Simulation summary

neutral Ti atom interacting with a neutral Ta atom in vacuum, lowest potential curve found, separated-atom asymptote set to zero / scalar-relativistic ωB97M-V (remark: not checked against measurements; lacks spin-orbit coupling, which matters here) / interaction energy (1.6 Å apart) 3.648 eV / interaction energy (1.8 Å apart) -0.108 eV / interaction energy (2 Å apart) -0.823 eV
Ti2N (space group P4_2/mnm), Ru-for-N substitution (Ru_N) / r²SCAN (remark: not checked against measurements) / solution energy (against bulk Ru and N2) 7.19 eV
electron-impact dissociative attachment of RuCl2(CO)3 gas forming RuCl(CO)3 and Cl⁻ / PBE0-D3(BJ)//ωB97X-D3(BJ) (remark: not checked against measurements) / thermochemical threshold energy at 0 K -0.54 eV
Mo in the Σ = 5 (310) symmetric tilt boundary of fcc Cu, tilt axis [001], taking the place of copper atoms, 1.24 solute atoms per square nanometre / GGA-PBEsol (remark: the functionals differ on the solute's moment) / magnetic moment of the Mo solute 0.00 μB
reaction Mo(N(CH3)2)3(NH)* + H* → Mo(N(CH3)2)2(NH)* + HN(CH3)2* on Mo/N-terminated β-Mo2N(001) / harmonic transition-state theory on RPBE//rev-vdW-DF2 (remark: the saddle is only one stage's, and another may be higher; DFT didn't follow the whole path) / log10 of the forward rate constant in s⁻¹ (200 °C, per site at unit coverages) -3.0 / log10 of the forward rate constant in s⁻¹ (300 °C, per site at unit coverages) -0.4 / log10 of the forward rate constant in s⁻¹ (400 °C, per site at unit coverages) 1.5 / log10 of the backward rate constant in s⁻¹ (300 °C, per site at unit coverages) 2.7
hydroxylated m-ZrO2(-111) slab carrying 4.5 bridging OH per nm², reaction O-[C3H9Si]* + HfCl4 → O-HfCl3* + [C3H9Si]Cl at a full inhibitor layer of (dimethylamino)trimethylsilane (bound by SiMe3(NMe2) + H* → SiC3H9* + C2H7N; 3.0 per nm²), cell footprint 1.33 nm² / HSE06-D3(BJ)//r2SCAN+rVV10 (remark: not checked against measurements; the top may be a constrained point on the way into the layer) / transition-state energy (relative to the separated reactants) 0.32 eV
gas-phase reaction Al(OiPr)3 + NH3 → Al(NH2)(OiPr)2 + iPrOH / ωB97M-V//PBE0-D3(BJ) (remark: not checked against measurements; the saddle lies below the separated products; the reactants first form a complex; the barrier from the reactants' complex may be much higher) / activation enthalpy at 298 K (one step, from separated reactants) -32.9 kJ/mol / Gibbs energy of activation at 298 K and 1 bar (one step, from separated reactants) 13 kJ/mol / Gibbs energy of activation at 500 K and 1 bar (one step, from separated reactants) 43 kJ/mol / Gibbs energy of activation at 700 K and 1 bar (one step, from separated reactants) 73 kJ/mol
NiO(Me-amd)* → Ni(Me-amd)* + O* on Ni(111), Me-amd: N,N'-dimethylacetamidinate / optB88-vdW//rev-vdW-DF2 (remark: this method puts whole depositions too far uphill) / reaction energy (each species adsorbed separately) 0.22 eV
beta-Ga2O3 (space group C2/m), N-F pair (N_O–F_O), charge +1, spin 1/2, on the O site with 3 Ga at a mean 1.91 Å and the O site with 3 Ga at a mean 1.87 Å, about C1 symmetry, nucleus: Ga with 4 O at 1.83 to 1.89 Å, 3.41 Å from the atom with the most spin / PBEsol on HSE06 geometries (remark: the isotropic part lacks core polarization) / isotropic ⁶⁹Ga hyperfine coupling a -9.66 MHz / axial ⁶⁹Ga hyperfine coupling b (A∥ = a + 2b) 0.45 MHz
α-SnO (space group P4/nmm), H on O's site, in the growth that favours it most, with chemical potentials relative to the elements of -0.71 eV for H and -2.93 eV for O / r2SCAN+rVV10 with HSE06 band edges (remark: an unsure finite-size correction; not checked against measurements) / formation energy with Fermi level at valence band top (charge +1) 1.60 eV / formation energy with Fermi level in mid gap 1.74 eV
amorphous In-Ga-Zn oxide (In:Ga:Zn = 3:1:1), O atom (bonded to 3 In and 1 Zn; to 2 In and 1 Zn without the defect; 1.91 Å from the defect) at an O vacancy holding one H (charge -1; as H on metal; the missing O was bonded to 2 In and 1 Zn; nearest metals In at 1.6 Å, In at 2.1 Å, In at 2.2 Å, Zn at 2.6 Å and Zn at 3.1 Å) / r²SCAN (remark: such values missed their lab check; a learned potential made the glass; it may ionize in a larger cell; metals trap two of the electrons, and in HSE06 such forms are almost never as stable as charge +1) / quadrupole coupling C_Q of ¹⁷O 3.70 MHz / field-gradient asymmetry η 0.48
AlH(CH3)Cl adsorbed on Al-terminated RuAl(100) / r2SCAN+rVV10//rev-vdW-DF2 (remark: the same calculation in rev-vdW-DF2 missed its lab check on binding energies) / harmonic free energy of adsorption at 10 Pa (200 °C) -1.08 eV / harmonic free energy of adsorption at 10 Pa (300 °C) -0.80 eV / harmonic free energy of adsorption at 10 Pa (400 °C) -0.52 eV